1. Ni2Pd3 (space group P-1, no. 2): r2SCAN crystal density 10.77 g/cm3, E_hull (compound itself excluded from the hull) 44 meV per atom, cohesive energy (E_coh) 4.30 eV/atom, D(E_F) 0.79 per eV per atom
2. CsScHf3O8 (space group Cm, no. 8), (010) surface plane: r2SCAN specific surface energy 1.57 J/m2
3. Cd2ZnSe3 (space group Imm2, no. 44): r²SCAN+rVV10 crystal density 5.56 g/cm3, E_hull (compound itself excluded from the hull) 8 meV per atom, cohesive energy (E_coh) 2.83 eV/atom
4. Ba2ZrNbO6 (space group Fm-3m, no. 225): r2SCAN root mean square Fermi velocity 5.25 10⁵ m/s, unscreened plasma frequency along a 3.42 eV, intraband plasma frequency for b-axis polarisation 3.42 eV, plasma frequency for light polarized along c 3.42 eV
5. MnZnAl2Sb2Te2 (space group R3m, no. 160), wavelength: 248: HSE06 with independent particles, at long wavelengths n(0) (HSE06, IPA) 2.83, zero-frequency IPA birefringence from the HSE06 band structure 0.031
6. ThNi2Si2 (space group I4/mmm, no. 139), (102) surface plane, no spin: r2SCAN E_vac − E_F 4.22 eV
7. β-GaAlO3: HSE06, of the electrons alone, at long wavelengths birefringence Δn 0.043, refractive index (RI) 1.800
8. Gd5Sc3O12 (space group I212121, no. 24): r²SCAN, with HSE06's ε∞ static dielectric constant 16.7